Computed values

Formula; Case; Functional; Remark; Al 2p3/2 XPS binding energy referred to the vacuum level of the surface before adsorption and calibrated to a single measured peak [eV]
a-Al₂O₃ (7.2 OH/nm²); "surface Al atom (bonded to 5 O, and to N of the adsorbate; 1.9 Å below the adsorbate-free surface's top heavy atom) beside intact adsorbed HNEtMe, at a coverage of 0.90/nm²"; HSE06 ΔSCF on r²SCAN+rVV10 geometries; "one small patch, and a learned potential made the glass; the surface is metastable, as it has a lower form; its calibration, in a metal, may not carry over"; 79.63